DFT results

With DFT (r2SCAN), we obtain for Ti2Te (I4/mmm, no. 139) a volume of 18.2 Å3/atom.

Calculations on Na2Yb2B2TeO10 (P21/c, no. 14) with r2SCAN shifted to the HSE06 gap yield a n(0) of 1.69, a high-frequency dielectric constant of 2.85, an index of refraction at 589 nm of 1.70, an optical birefringence (λ → ∞) of 0.026, an optical birefringence at 589 nm of 0.028 and an Abbe number Vd of 69.

Calculations on La4PNS2 (P2/m, no. 10) with DFT (r2SCAN) yield an elastic modulus c11 of 150 GPa, an elastic modulus c12 of 52.5 GPa, an elastic modulus c13 of 63.4 GPa, an elastic modulus c22 of 148 GPa, an elastic modulus c23 of 65.0 GPa and an elastic modulus c33 of 137 GPa.

With DFT (r2SCAN), we obtain for Au3Sb (Pm-3m, no. 221) an absorptive part of the interband relative permittivity at 3 eV of 11 and an absorptive part of the interband relative permittivity at 5 eV of 6.8.